Simulation summary

compound & symmetry & system & functional & remark & isotropic ⁹¹Zr hyperfine coupling a [MHz] \\
\hline
monoclinic ZrO$_2$ & - & complex of substitutional gallium on the zirconium site and substitutional carbon on the oxygen site (Ga$_\text{Zr}$–C$_\text{O}$), charge 0, spin 1/2, on the O site with 3 Zr at a mean 2.09 Å, about C1 symmetry, nucleus: Zr with 7 O at 2.04 to 2.35 Å, 3.32 Å from the atom with the most spin & DD-PBE0 on HSE06 geometries & this charge is never the stable one; the isotropic part is numerically unsure by about 3 MHz; the isotropic part lacks core polarization & -8.01 \\
HfZrO4 & Pc & N on O's site next to Sc on Hf's site, polar orthorhombic phase, Hf and Zr in alternate (001) planes, charge +1, spin 1/2, on the O site with 2 Hf and 1 Zr at a mean 2.11 Å, about C1 symmetry, nucleus: Zr with 6 O at 2.04 to 2.24 Å and 1 N at 2.21 Å, 2.21 Å from the atom with the most spin & r²SCAN on HSE06 geometries & the isotropic part is numerically unsure by about 3 MHz; the isotropic part lacks core polarization; in a test radical the isotropic part was over 25% off the all-electron value & 9.19 \\